Calculated properties

Task: estimate the mBJ result for Pd_Cu in wurtz-stannite Cu2MnSiSe4 (sublattice concentration 1/8).
Answer: net magnetic moment of the simulation cell (spin only) 19 Bohr magnetons and highest spin moment of any atom 4.246 Bohr magnetons

Q: What does optB88-vdW give for a neutral Mo-on-Cl antisite (site 3 of 3) in MoS2Cl3 (P21/c) (24-atom cell) (remark: doubtful)?
A: The net magnetic moment of the simulation cell (spin only) is 0.312 Bohr magnetons and the highest spin moment of any atom is 0.823 Bohr magnetons.

Q: What does vdW-DF-cx give for neutral B_i in Hf2WIrO8 (Cmmm) (24-atom supercell) (remark: doubtful)?
A: The net magnetic moment of the simulation cell (spin only) is 0.011 Bohr magnetons and the highest spin moment of any atom is 0.004 Bohr magnetons.

Q: What does r2SCAN meta-GGA give for Li_Na in NaNiSO4F (C2/c) (sublattice concentration 1/4) (remark: not the ground state)?
A: The net magnetic moment of the simulation cell (spin only) is 8 Bohr magnetons and the highest spin moment of any atom is 1.731 Bohr magnetons.

Task: estimate the r2SCAN meta-GGA result for Au_Pt (site 1 of 4) in Sc2Pt9Ni (P4/mmm) (sublattice concentration 1/18) (remark: doubtful).
Answer: net magnetic moment of the simulation cell (spin only) 3.543 Bohr magnetons and highest spin moment of any atom 1.028 Bohr magnetons

Q: What does r2SCAN meta-GGA give for Bi_Se (site 2 of 3) in Cd3ZnSSe3 (P3m1) (sublattice concentration 1/12) (remark: doubtful: the moment doesn't fit the electron count, so bands are partly filled on this k-mesh)?
A: The net magnetic moment of the simulation cell (spin only) is 0.778 Bohr magnetons and the highest spin moment of any atom is 0.248 Bohr magnetons.

Task: estimate the HSE06 hybrid DFT result for a neutral As vacancy (site 2 of 2) in Sr3Ga2As4 (C2/c) (36-atom cell).
Answer: net magnetic moment of the simulation cell (spin only) 1 Bohr magnetons and highest spin moment of any atom 0.127 Bohr magnetons

Q: What does WC give for Br substituting for O in akimotoite (MgSiO3) (R-3) (4.17% Br)?
A: The net magnetic moment of the simulation cell (spin only) is 1 Bohr magnetons and the highest spin moment of any atom is 0.448 Bohr magnetons.

Task: estimate the DFT (PBEsol) result for a neutral Li vacancy (site 2 of 3) in Li3MoO3F3 (R3) (40-atom cell).
Answer: net magnetic moment of the simulation cell (spin only) 1 Bohr magnetons and highest spin moment of any atom 0.140 Bohr magnetons

Task: estimate the mBEEF result for neutral Ra_i in LiRaFeF6 (P312) (27-atom supercell).
Answer: net magnetic moment of the simulation cell (spin only) 13 Bohr magnetons and highest spin moment of any atom 3.923 Bohr magnetons

Task: estimate the r2SCAN+D3(BJ) result for Si_In (site 4 of 4) in In4Se3S (Pmm2) (sublattice concentration 1/16) (remark: doubtful: the moment doesn't fit the electron count, so bands are partly filled on this k-mesh).
Answer: net magnetic moment of the simulation cell (spin only) 0.555 Bohr magnetons and highest spin moment of any atom 0.049 Bohr magnetons

Q: What does PBEsol+SOC give for neutral V_Ca in SrCaNI (P6_3mc) (32-atom supercell)?
A: The net magnetic moment of the simulation cell (spin only) is 1.93 Bohr magnetons, the highest spin moment of any atom is 0.379 Bohr magnetons and the largest orbital moment magnitude on any atom is 0.002 Bohr magnetons.

Task: estimate the r2SCAN meta-GGA result for neutral V_As (site 3 of 6) in InAl2As3 (P3m1) (36-atom supercell) (remark: doubtful).
Answer: net magnetic moment of the simulation cell (spin only) 1 Bohr magnetons

Q: What does r2SCAN+rVV10 give for neutral V_Al in Cu2InAlO4 (C2/m) (32-atom supercell)?
A: The net magnetic moment of the simulation cell (spin only) is 3 Bohr magnetons and the highest spin moment of any atom is 0.313 Bohr magnetons.

Q: What does TM give for a neutral Sb-on-Co antisite (7-fold site) in Nb4Co5Sb5 (I-4) (28-atom cell) (remark: doubtful: the moment doesn't fit the electron count, so bands are partly filled on this k-mesh)?
A: The net magnetic moment of the simulation cell (spin only) is 0.859 Bohr magnetons and the highest spin moment of any atom is 0.179 Bohr magnetons.

Q: What does TM give for C_O (2-fold site) in copper(II) metasilicate (Pmma) (sublattice concentration 1/24) (remark: not the ground state; doubtful: the moment doesn't fit the electron count, so bands are partly filled on this k-mesh)?
A: The net magnetic moment of the simulation cell (spin only) is 8.49 Bohr magnetons and the highest spin moment of any atom is 0.724 Bohr magnetons.

Q: What does r2SCAN+D3(BJ)-ATM give for Ag_Ca in CaLa2HfO6 (P2_1/c) (sublattice concentration 1/4)?
A: The net magnetic moment of the simulation cell (spin only) is 1 Bohr magnetons and the highest spin moment of any atom is 0.454 Bohr magnetons.

Task: estimate the DFT (PBEsol) result for a neutral P vacancy in BSiPN4 (R3) (49-atom cell).
Answer: net magnetic moment of the simulation cell (spin only) 1 Bohr magnetons and highest spin moment of any atom 0.157 Bohr magnetons

Q: What does HSE06 hybrid DFT give for neutral Ga_Fe in Y3Fe4Ga4 (I-42m) (33-atom supercell) (remark: doubtful)?
A: The net magnetic moment of the simulation cell (spin only) is 30.16 Bohr magnetons.

Q: What does DFT (PBEsol) give for Fe substituting for Zn in ZnN6 (C2) (1 in 4)?
A: The net magnetic moment of the simulation cell (spin only) is 4 Bohr magnetons and the highest spin moment of any atom is 3.089 Bohr magnetons.

Q: What does r2SCAN meta-GGA give for Hg substituting for Bi in Bi2Si3O9 (P63/m) (1 in 4)?
A: The net magnetic moment of the simulation cell (spin only) is 0.998 Bohr magnetons and the highest spin moment of any atom is 0.147 Bohr magnetons.

Q: What does optB86b-vdW give for a neutral Si-on-Mn antisite (site 2 of 2) in Na2MnSiSe4 (P-4) (32-atom cell)?
A: The net magnetic moment of the simulation cell (spin only) is 5 Bohr magnetons and the highest spin moment of any atom is 4.176 Bohr magnetons.

Q: What does r2SCAN+D3(BJ)-ATM give for Cl_O in beryllium monoxide (F-43m) (sublattice concentration 1/27) (remark: doubtful)?
A: The net magnetic moment of the simulation cell (spin only) is 0.354 Bohr magnetons and the highest spin moment of any atom is 0.004 Bohr magnetons.

Q: What does DFT (PBEsol) give for Bi_Si in Ti3SiO8 (P2/m) (sublattice concentration 1/4)?
A: The net magnetic moment of the simulation cell (spin only) is 0.999 Bohr magnetons and the highest spin moment of any atom is 0.141 Bohr magnetons.

Task: estimate the DFT (PBEsol) result for Cd substituting for Sn in alpha-PbO2-type SnO2 (Pbcn) (1 in 8).
Answer: net magnetic moment of the simulation cell (spin only) 2 Bohr magnetons and highest spin moment of any atom 0.249 Bohr magnetons

Q: What does TASK give for neutral Rb_i in RbMgIrCl6 (P312) (27-atom supercell)?
A: The net magnetic moment of the simulation cell (spin only) is 1 Bohr magnetons and the highest spin moment of any atom is 0.255 Bohr magnetons.

Q: What does r2SCAN meta-GGA give for neutral Li_i in CsMnTe2 (P-1) (32-atom supercell) (remark: doubtful)?
A: The net magnetic moment of the simulation cell (spin only) is 0.333 Bohr magnetons and the highest spin moment of any atom is 4.285 Bohr magnetons.

Q: What does DFT (PBEsol) give for Cu substituting for Cd in Mg2Cd2Se3Te (C2) (12.5% Cu) (remark: doubtful: the moment doesn't fit the electron count, so bands are partly filled on this k-mesh)?
A: The net magnetic moment of the simulation cell (spin only) is 0.725 Bohr magnetons and the highest spin moment of any atom is 0.206 Bohr magnetons.

Task: estimate the OFR2 result for neutral K_i in KAgZrF6 (P312) (27-atom supercell).
Answer: net magnetic moment of the simulation cell (spin only) 1 Bohr magnetons and highest spin moment of any atom 0.201 Bohr magnetons

Q: What does r2SCAN+rVV10 give for Co_Al (site 1 of 3) in ScAl2N3 (P-6m2) (sublattice concentration 1/12)?
A: The net magnetic moment of the simulation cell (spin only) is 2 Bohr magnetons and the highest spin moment of any atom is 1.661 Bohr magnetons.

Q: What does optPBE-vdW give for Zr_Sr in SrCaGe (P31m) (sublattice concentration 1/9)?
A: The net magnetic moment of the simulation cell (spin only) is 1.927 Bohr magnetons and the highest spin moment of any atom is 0.735 Bohr magnetons.

Task: estimate the DFT (PBEsol) result for Pt_V in vanadium(II) selenide (Cmcm) (sublattice concentration 1/16) (remark: doubtful: the moment doesn't fit the electron count, so bands are partly filled on this k-mesh).
Answer: net magnetic moment of the simulation cell (spin only) 3.315 Bohr magnetons and highest spin moment of any atom 2.082 Bohr magnetons